When Mg in place of Al at the 180° domain wall on (10-10) in wurtzite AlN (the zigzag inversion boundary IDB*, at +2% biaxial strain across the polar axis, charge -1, one defect per 93 Å² of wall, wall moving held flat) is calculated with LDA on r²SCAN+rVV10 geometries (remark: not checked against measurements; uncorrected for its images' field, which can attract the wall), the barrier to the wall stepping through the defect in the more favourable direction is 2.231 eV, the domain-wall step barrier through the defect, harder direction is 2.440 eV, the overall activation energy for the domain wall to cross the defect, easier direction is 2.499 eV and the overall DW propagation barrier across the defect site (harder direction) is 2.516 eV.

When substitutional Ce_Zr defect at the (010) 180° domain wall of Pca2_1 ZrO2 (tetragonal mode in phase across the wall, in-register polar layers, 0 charge state, defect position (0, 0, 0) in nonpolar parent cell units, one defect every 54 Å² of wall, non-crossing wall motion (O within its cation tetrahedron)) is calculated with LDA on r²SCAN+rVV10 geometries (remark: not checked against measurements), the barrier to the wall stepping through the defect in the more favourable direction is 0.129 eV, the domain-wall step barrier through the defect, harder direction is 0.260 eV, the overall activation energy for the domain wall to cross the defect, easier direction is 0.497 eV, the overall DW propagation barrier across the defect site (harder direction) is 0.498 eV and the pristine-wall migration barrier for the same area of wall is 0.174 eV.

When N in place of O at the 180° domain wall on (100) in polar orthorhombic (Pca21) ZrO2 (with the tetragonal pattern reversed and the polar layers in register, charge -1, defect at (0.25, 0.25, 0.25) of the non-polar parent's cell, 4-fold O site, one defect per 51 Å² of wall, wall moving with oxygen crossing the cation plane) is calculated with HSE06 on r²SCAN+rVV10 geometries (remark: not checked against measurements; uncorrected for its images' field, which can attract the wall), the barrier to the wall stepping through the defect in the more favourable direction is 0.041 eV, the domain-wall step barrier through the defect, harder direction is 0.184 eV, the overall activation energy for the domain wall to cross the defect, easier direction is 0.250 eV and the overall DW propagation barrier across the defect site (harder direction) is 0.252 eV.

When Nb substituting for Ti at the 180° domain wall on (110) in tetragonal PbTiO3 (coherently strained on SrTiO3, defect in the +1 charge state at (0.5, 0.5, 0.5) of the non-polar reference cell, areal defect density on the wall 1/91 Å⁻²) is calculated with PBEsol on r²SCAN+rVV10 geometries (remark: not checked against measurements; uncorrected for its images' field, which can attract the wall), the barrier to the wall stepping through the defect in the more favourable direction is 0.284 eV, the domain-wall step barrier through the defect, harder direction is 0.285 eV, the overall activation energy for the domain wall to cross the defect, easier direction is 0.384 eV and the overall DW propagation barrier across the defect site (harder direction) is 0.384 eV.

We ran PBEsol on r²SCAN+rVV10 geometries on substitutional Hf on the Nb site at the 180° (11-20) domain wall of LiNbO3 (R3c) (Y-wall geometry, charge state -1, defect at (0.5, 0.5, 0.5) in the paraelectric parent's rhombohedral setting, one defect per 82 Å² of wall area) (remark: not checked against measurements; uncorrected for its images' field, which can attract the wall) and found that its barrier to the wall stepping through the defect in the more favourable direction is 0.106 eV, its domain-wall step barrier through the defect, harder direction is 0.108 eV, its overall activation energy for the domain wall to cross the defect, easier direction is 0.270 eV and its overall DW propagation barrier across the defect site (harder direction) is 0.273 eV.

We ran HSE06 on r²SCAN+rVV10 geometries on Gd in place of Ga at the 180° domain wall on (10-10) in wurtzite GaN (the zigzag inversion boundary IDB*, charge 0, one defect per 99 Å² of wall, wall moving held flat) (remark: not checked against measurements) and found that its barrier to the wall stepping through the defect in the more favourable direction is 3.407 eV, its domain-wall step barrier through the defect, harder direction is 3.619 eV, its overall activation energy for the domain wall to cross the defect, easier direction is 3.541 eV, its overall DW propagation barrier across the defect site (harder direction) is 3.619 eV and its pristine-wall migration barrier for the same area of wall is 3.425 eV.

We ran HSE06 on r²SCAN+rVV10 geometries on F substituting for O at the 180° domain wall on (100) in tetragonal PbTiO3 (biaxially clamped to SrTiO3 along a and b, defect charge state +1, located at (0.5, 0.5, 0) of the paraelectric parent cell, periodic wall area 65 Å² per defect, wall moved without bending) (remark: not checked against measurements; uncorrected for its images' field, which can attract the wall; may not be converged with the cell's length) and found that its barrier to the wall stepping through the defect in the more favourable direction is 0.210 eV, its domain-wall step barrier through the defect, harder direction is 0.211 eV, its overall activation energy for the domain wall to cross the defect, easier direction is 0.582 eV and its overall DW propagation barrier across the defect site (harder direction) is 0.583 eV.

We ran PBEsol on r²SCAN+rVV10 geometries on Ge in place of Al at the 180° domain wall on (21-30) in wurtzite AlN (an IDB* with a kink every 2½ cells, whose step moves those kinks, charge +1, one defect per 82 Å² of wall) (remark: not checked against measurements; uncorrected for its images' field, which can attract the wall) and found that its barrier to the wall stepping through the defect in the more favourable direction is 1.140 eV, its domain-wall step barrier through the defect, harder direction is 1.141 eV, its overall activation energy for the domain wall to cross the defect, easier direction is 1.213 eV and its overall DW propagation barrier across the defect site (harder direction) is 1.223 eV.

We ran r²SCAN+rVV10 on substitutional H_O defect at the (010) 180° domain wall of Pca2_1 HfO2 (tetragonal order reversed and polar layers in registry across the DW (local Pbca structure), defect charge +1, site (0.25, 0.25, 0.25) of the nonpolar reference cell, O site coordination 4, 1 defect/53 Å² of DW, DW propagation by O displacement across the cation plane) (remark: not checked against measurements; uncorrected for its images' field, which can attract the wall) and found that its barrier to the wall stepping through the defect in the more favourable direction is 1.001 eV, its domain-wall step barrier through the defect, harder direction is 1.029 eV, its overall activation energy for the domain wall to cross the defect, easier direction is 1.051 eV and its overall DW propagation barrier across the defect site (harder direction) is 1.052 eV.

When substitutional Mg on the Li site at the 180° (11-20) domain wall of LiNbO3 (R3c) (Y-wall geometry, charge state +1, defect at (0.25, 0.25, 0.25) in the paraelectric parent's rhombohedral setting, one defect per 82 Å² of wall area) is calculated with r²SCAN+rVV10 (remark: not checked against measurements; uncorrected for its images' field, which can attract the wall), the barrier to the wall stepping through the defect in the more favourable direction is 0.491 eV, the domain-wall step barrier through the defect, harder direction is 0.538 eV, the overall activation energy for the domain wall to cross the defect, easier direction is 0.597 eV and the overall DW propagation barrier across the defect site (harder direction) is 0.600 eV.

When substitutional F on the O site at the 180° (11-20) domain wall of LiNbO3 (R3c) (Y-wall geometry, charge state +1, defect at (0.25, 0.625, 0.875) in the paraelectric parent's rhombohedral setting, one defect per 82 Å² of wall area) is calculated with LDA on r²SCAN+rVV10 geometries (remark: not checked against measurements; uncorrected for its images' field, which can attract the wall), the barrier to the wall stepping through the defect in the more favourable direction is 0.091 eV, the domain-wall step barrier through the defect, harder direction is 0.218 eV, the overall activation energy for the domain wall to cross the defect, easier direction is 0.220 eV and the overall DW propagation barrier across the defect site (harder direction) is 0.236 eV.